{"formula": "NaBiSn2O6", "sg": "#99", "xc": "DFT-PBEsol", "electron band mass [m_0]": 0.25}
{"formula": "ordered Mg0.5Hg0.5Se", "sg": "#6", "case": "ε_biax = -0.5% in the (001) plane", "xc": "PET-OMat-S+D3(BJ) (machine-learned potential)", "strain energy [meV/atom]": 0.305, "average in-plane stress (σxx + σyy)/2 (tensile > 0) [GPa]": -0.358}